## orthorhombic PdPt7Sn intermetallic (space group Imm2)
DFT-r2SCAN results
formation energy from the elements: -0.18 eV atom⁻¹

## AgBGeS4 (space group I-4)
DFT-HSE06 results
energy at which optical absorption first reaches 10 per micrometre: 3.429 eV
spectral reflectance at 589 nm: 19.23 %
n at 589 nm: 2.562
imaginary part of the refractive index at 589 nm: 0.000
n at 193 nm: 2.472
imaginary part of the refractive index at 193 nm: 1.613

## orthorhombic TaW7 intermetallic (space group Cmmm)
GFN1-xTB (tight binding) results
shear modulus (VRH average): 157.7 GPa
Young's modulus (Voigt–Reuss–Hill average): 407.5 GPa
total energy with respect to the Immm structure: -137.5 meV/atom
Poisson's ratio νH in the Hill approximation: 0.293
longitudinal sound speed in the polycrystalline material: 5.409 km s⁻¹
transverse elastic wave velocity in the polycrystal: 2.929 km s⁻¹

## trigonal Ru6Rh4CuNi intermetallic (space group P3m1)
r²SCAN+rVV10 results
density of states within about 0.4 eV of the Fermi energy: 1.095 states/eV per atom

## monoclinic Y2SSe2 (space group C2/m)
DFT-r2SCAN results
mass per unit volume: 4.395 g/cc
mean nearest-neighbour (NN) spacing: 2.781 Å
cell parameter a: 6.957 Å
b-axis lattice constant: 12.20 Å
c-axis length: 6.859 Å
interaxial angle β in the conventional cell: 107.2 deg

## orthorhombic ZrNiGe (zirconium nickel germanide) (space group Pnma), uniaxial strain ε = +2% along [100]
DFT-r2SCAN results
volume: 15.7 Å^3/atom

## orthorhombic Li2O (lithium oxide) (space group Pnma), uniaxial strain ε = -0.75% along [001]
DFT-HSE06 results
remark: doubtful
hole effective mass (harmonic mean over directions): 1.443 mₑ

## tetragonal TiFePt2 intermetallic (space group I4/mmm)
DFT-PBEsol results
volume: 14.0 Å^3/atom

## monoclinic Mg5CoS6 (magnesium cobalt sulfide) (space group C2/m)
TASK results
magnetic moment per atom: 0.25 μ_B/atom

## tetragonal RhPdNi2Ge2 (rhodium palladium nickel germanide) (space group P4mm), uniaxial strain ε = +0.75% along [100]
LAK results
density of states within about 0.2 eV of the Fermi energy: 0.382 states/eV per atom

## CaMnAlIn2 (space group P4/mmm)
DFT-r2SCAN results
remark: not the ground state; doubtful
lowest zone-centre optic mode frequency (negative when imaginary): 46.87 cm-1

## SrLi2S2 (space group I41/amd)
SevenNet-0+D3(BJ) (machine-learned potential) results
bulk elastic modulus: 43 GPa

## monoclinic La6SiC2I6 (space group C2/m)
r²SCAN+D3(BJ) results
formation energy from the elements: -1.35 eV atom⁻¹

## Ca2ZrSnS6 (space group P21/c), +1.6% biaxial strain in the (001) plane
DFT-r2SCAN results
longest Zr bond length in the first coordination shell: 2.590 Å
strain perpendicular to the (001) plane: -1.135 %

## rhombohedral Lu2SiSe (space group R-3m)
PET-OMat-S (machine-learned potential) results
shear modulus (VRH average): 43.43 GPa
Young's modulus (Voigt–Reuss–Hill average): 107.6 GPa
elastic stiffness constant C11: 113.8 GPa
elastic stiffness constant C12: 40.72 GPa
elastic stiffness constant C13: 44.95 GPa
elastic stiffness constant C33: 131.3 GPa

## tetragonal W2CoPt9 intermetallic (space group P4/mmm)
EAM (force field) results
remark: without LO-TO splitting
maximum zone-center phonon frequency (no LO-TO splitting): 190 cm-1

## rhombohedral Mo5Ga2C3 (molybdenum gallium carbide) (space group R-3m)
DFT-PBEsol results
volume: 12.5 Å^3/atom

## rhombohedral CuInSn6 intermetallic (space group R-3)
DFT-r2SCAN results
density of states within about 0.2 eV of the Fermi energy: 0.470 states/eV per atom

## rhombohedral Rb2InBiCl6 (rubidium indium bismuth chloride) (space group R3)
DFT-r2SCAN results
theoretical minimum direct band gap: 2.331 eV

## monoclinic Sc2AlGaN4 (scandium aluminum gallium nitride) (space group Pm)
DFT-r2SCAN results
hole effective mass (harmonic mean over directions): 1.648 mₑ

## tetragonal Ta4Ru2NiAl9 intermetallic (space group P4mm), biaxial ε∥ = -4.5%, (001) plane
MGGAC results
density of states within about 0.4 eV of the Fermi energy: 0.536 states/eV per atom

## tetragonal ordered Ta2Se0.25S0.75 (space group I4mm), at a pressure of 6 GPa
BEEF-vdW results
density of states within about 0.4 eV of the Fermi energy: 0.526 states/eV per atom

## orthorhombic LaTaO4
DFT-r2SCAN results
electron effective mass: 1.51 mₑ

## ZnB2GeO6 (space group R-3)
DFT-PBEsol results
electron effective mass: 0.61 mₑ